r2SCAN+SOC gives TaIr₈Al₂₇ in R3m (far configuration) a density of electronic states g(E) within roughly 0.4 eV on either side of the Fermi level of 0.166 states/eV per atom. PET-OMAD-S (machine-learned potential) gives Ag₂CdGeSe₃Te in Amm2 a V/N of 27.1 Å^3/atom. PET-OMAD-S (machine-learned potential) gives the (101) facet of PtPd₂Al in I4/mcm (thickness t = 4.4 Å) a surface energy of 1.61 J/m². BEEF-vdW gives MoRh₂ in Pnma (remark: doubtful: it includes the strain energy of another functional's geometry) an E_f of -0.22 eV atom⁻¹. HSE06 gives the (110) facet of Y₃Au₂Ga in P4/mmm (thickness t = 7.5 Å) a calculated band gap of 0.00 eV. PBEsol gives Ga2AlSb3 in P63mc a calculated lowest direct band-gap energy E_dir of 0.213 eV. r2SCAN predicts that Cr_Co⁰ in CrMn₂Co in P4/mmm (supercell size: 32 atoms) (remark: doubtful) has a maximum host-atom displacement Δr_max of 0.089 Å. r2SCAN gives YPdCd in P-62m a density of electronic states g(E) within roughly 0.4 eV on either side of the Fermi level of 0.665 states/eV per atom. PBEsol gives NpIr₂Si₂ in P4/nmm (remark: not the ground state) a V/N of 16.3 Å^3/atom. SevenNet-l3i5 (machine-learned potential) predicts that the (100) facet of CaAu₂Zn₅ in Immm (thickness t = 9.5 Å) has a surface energy of 0.69 J/m². HSE06+D3(BJ) predicts that Br_S (site 4 of 4) in Ta₂WMoS₈ in Imm2 (1/16 substitution) has a substitution energy E_sub of 0.93 eV. HSE12s predicts that Cᵢ⁰ in SrRh₆As₄ in P-6m2 (supercell size: 33 atoms) has a density of electronic states g(E) within roughly 0.4 eV on either side of the Fermi level of 0.365 states/eV per atom. PBEsol predicts that VIrCuGa in F-43m (remark: doubtful: the cell is unstable against strain in DFT) has a C11 of 204.2 GPa, a C12 of 226.5 GPa and a C44 of 101.2 GPa. r2SCAN gives a neutral Ca-on-Ba antisite in Ba2Sr2Ca3 in R-3m (28-atom cell) a maximum host-atom displacement Δr_max of 0.121 Å. HSE06 predicts that V_Pb⁰ in Pb₂SnSe₂Te in P-3m1 (relative to the pure elements, supercell of 24 atoms) (remark: doubtful: it includes the strain energy of another functional's geometry) has an E_f of 1.35 eV. HSE03 gives the (001) facet of Cr₂TeO₆ in P4₂/mnm (thickness t = 18.3 Å) an ionization potential (IP) of 8.21 eV.